Computed values

r2SCAN predicts that cleavage through a sheet of interstitial B in the (10-10) plane of TaN (space group P-6m2) (WC-type structure, 2.95 B per nm² or 1 per 4 primitive cells of the plane, neutral cell, cut between atomic planes 1.70 Å apart, with N outermost on one side and Ta on the other) (remark: not checked against measurements; r2SCAN probably overstates the clean faces' magnetism; the clean faces are a reconstruction, which may need heat to form) has a segregation energy per B atom from the bulk to the relaxed fracture surface (negative for an embrittler) of -3.05 eV, a relaxed (W_sep − W_sep,pure)/W_sep,pure of -34.6 % and a relaxed cleavage energy (sum over both faces) of 2.73 J/m2.